Calculated properties

Within GGA-PBEsol, YPtP (P-6m2) (remark: without LO-TO splitting) is found to have an ω_max(Γ) of 328 cm⁻¹.
Within BLYP, cubic Ti8CN (#225) is found to have an enthalpy of formation of -0.52 eV/atom.
Within SCAN0, monoclinic ordered Sn0.5Ge0.5O (#4) is found to have a calculated VBM–CBM gap of 3.62 eV.
Within HSE06+D3, HP1-SiS2 (P21/c) (at 4 GPa) is found to have a lowest optical phonon frequency at Γ (imaginary shown as negative) of 94.13 cm⁻¹.
Within GGA-PBEsol, BaSrCaB2O6 (Cm) is found to have a volume of 13.0 Å3/atom.
rhombohedral CaMgPH (#166) (biaxial ε∥ = -1%, (11-20) plane) was studied in MACE-MPA-0 (machine-learned potential), where its elastic strain energy equals 1.121 meV/atom and its average in-plane stress (tensile positive) equals -0.980 GPa.
RuWO4 (I41md) was studied in vdW-DF-C09 (remark: doubtful: it includes the strain energy of another functional's geometry), where its enthalpy of formation equals -1.92 eV/atom.
NaInZrF6 (P312) was studied in PET-MAD-S 1.6 (machine-learned potential), where its enthalpy of formation equals -3.32 eV/atom.
hexagonal BaIn2 (#191) was studied in PET-OMat-S (machine-learned potential), where its incompressibility equals 27 GPa.
Within PET-OMat-S+D3(BJ) (machine-learned potential), trigonal In2GaN3 (#164) (uniaxial strain ∥ [0001]: +0.75%) is found to have a volume of 11.7 Å3/atom.
Within MACE-MPA-0 (machine-learned potential), orthorhombic perovskite YInO3 (sheared by +0.75% between the [001] and [010] axes) is found to have an elastic strain energy of 0.109 meV/atom and a shear stress σs of 0.351 GPa.
Within LDA, triclinic K3Ga3SeS2Te3 (#1) is found to have a volume of 26.7 Å3/atom.
tetragonal W2IrCo (#139) was studied in TPSS (remark: doubtful: it includes the strain energy of another functional's geometry), where its enthalpy of formation equals -0.10 eV/atom.
Within HSE, HfAgCu4 (F-43m) is found to have an incompressibility of 137 GPa.
Within PET-OMat-S (machine-learned potential), MnP-type WP (#62) (biaxial ε∥ = -1%, (010) plane) (remark: without LO-TO splitting) is found to have an ω_max(Γ) of 419 cm⁻¹.
Within r²SCAN, tetragonal K3Au2I (#123) is found to have a volume of 33.6 Å3/atom.